Calculated properties

ωB97X-D3(BJ) gives gaseous MoCl2(CO)2⁻ (doublet, anion of: dicarbonyldichloromolybdenum) a zero-point energy E_ZP of 0.495 eV, a lowest harmonic vibrational wavenumber of 57 1/cm and a highest harmonic vibrational frequency of 1999 1/cm.
LAK on r2SCAN geometries predicts that a Ga atom (bonded to 5 O; 3.75 Å from the defect) at interstitial H (charge -1; as H on metal; nearest metals Zn at 1.7 Å, Zn at 1.8 Å, Zn at 3.5 Å, Ga at 3.6 Å and In at 3.7 Å) in a-InGaZnO4 at a low density of 5.24 g/cm³ (remark: such values missed their lab check; a learned potential made the glass; usually not the lowest form at this charge; includes a lasting rearrangement of the glass) has a ⁷¹Ga NMR quadrupolar coupling parameter C_Q of -5.4 MHz.
LDA predicts that P42/nmc tetragonal Hf0.5Zr0.5O2, Sc on 12.5% of cation sites, compensating O vacancies on 3.12% of O sites (coherent with the (001) plane of the polar phase at -2% biaxial strain, in its own most stable orientation, one SQS supercell (Hf14Zr14Sc4O62)) (remark: not checked against measurements) has a shortest lattice parameter of the pseudocubic cell of 4.906 Å, an intermediate pseudo-cubic cell parameter of 5.039 Å and a max(a_pc, b_pc, c_pc) of 5.082 Å.
r2SCAN+rVV10 gives CH4 over fluorinated c-In2O3(111) (bixbyite, 3.4 F_br per nm²) (0.56 intact molecules per nm²) a total Bader charge summed over the adsorbate atoms, net of nuclear charge of 0.01 e and a VL shift upon adsorption of -0.11 eV.
r2SCAN gives sodium hopping between interstitial positions in hafnium nitride (HfN) (Fm-3m, #225) (remark: not checked against measurements) a migration barrier in all three dimensions of 1.29 eV and a solution energy at the highest saddle point, relative to bulk Na of 10.94 eV.
r2SCAN predicts that polar orthorhombic HfO2 with Ce substituting for 6.25% of the cations ((111) film, 0% biaxial strain, Hf30Ce2O64 SQS cell, single domain, axis 1 = long axis, axis 3 ∥ P (fluorite reference)) (remark: not checked against measurements) has a piezoelectric modulus e33 of -1.31 C m⁻², a piezoelectric modulus e31 of -1.80 C m⁻², a piezoelectric modulus e32 of -1.45 C m⁻², a piezoelectric modulus e15 of -0.26 C m⁻² and a piezoelectric modulus e24 of 0.63 C m⁻².
HSE06-D3//r2SCAN+rVV10 gives AlMe3 adsorbed on amorphous HfO2 with 6.7 F per nm² (0.84 intact molecules per nm²) (remark: not checked against measurements; one small patch, and a learned potential made the glass; counts from the monomer, though the vapour can be largely dimers; the surface is metastable, as it has a lower form) an E_ad (negative values indicate attraction to the surface) of -1.84 eV.
RPBE-D3//r2SCAN+rVV10 predicts that tetramethylethylenediamine adsorbed on α-cristobalite SiO2(101) with 4.9 single silanols per nm² (0.61 intact molecules per nm²) (remark: the same calculation in r2SCAN+rVV10 missed its lab check) has an E_ad (negative values indicate attraction to the surface) of -1.34 eV.
r2SCAN-D4/SMD//B3LYP-D4 predicts that Ge–H bond cleavage by H2O in the Ge(SiH3)(OH)2–H cluster model of SiGe in aqueous solution (associative mechanism, in pure water, 3 extra water molecules treated explicitly) (remark: this method missed its lab check; in ωB97M-V/SMD it lies below a neighboring minimum, so is no barrier from that side) has a free energy of activation from the separated reactants to the first transition state at 25 °C (Ge–O bond formation with 2 hydrogen transfers) of 71.7 kJ mol⁻¹.
RPBE on r2SCAN geometries gives platinum impurity atoms dissolved in ruthenium aluminide (RuAl) (Pm-3m, #221) (Δμ_i ≤ 0 and vacancy E_f ≥ 0 as the only bounds on the rich limits, no limits from other compounds) (remark: the same calculation in r2SCAN missed its lab check; this route is in doubt) an equilibrium activation energy for diffusion by the Al vacancy mechanism, relative to its most stable site (Ru-rich limit) of 6.71 eV and a Q (V_Al mechanism, equilibrium, Al-rich, from the most stable site) of 10.51 eV.
transition-state theory on optB88-vdW//r2SCAN+rVV10 gives tricarbonyl(cycloheptatriene)molybdenum adsorbed on a full inhibitor layer of butanal (bound by butanal → C4H7O* + ½ H2; 5.6 per nm²), less one molecule per cell, on clean (100) surface of TiN (slab cell with a surface area of 1.78 nm²) (remark: not checked against measurements; with estimated vibrations) a k_B T² d ln k_des/dT for molecular desorption at 250 °C of 0.71 eV, a log10 of the rate coefficient for molecular desorption in s⁻¹ at 150 °C of 9.5, a log10 of the rate coefficient for molecular desorption in s⁻¹ at 250 °C of 11.1 and a log10 of the rate coefficient for molecular desorption in s⁻¹ at 350 °C of 12.2.
ωB97M-V//ωB97X-D3(BJ) predicts that the gas-phase reaction Hf(CH3O)(MeCp)2(CH3) + cyclo[NHSiH2NHSiH2] → Hf(cyclo[NSiH2NHSiH2])(MeCp)2(CH3) + CH3OH (second reactant: a molecular model of a silazane ring of two Si; surface modeled: silicon nitride) has a κ_Eck at 100 °C for the highest-lying TS of 1.5, a κ_Eck at 200 °C for the highest-lying TS of 1.3, a κ_Eck at 300 °C for the highest-lying TS of 1.2 and a κ_Eck at 400 °C for the highest-lying TS of 1.2.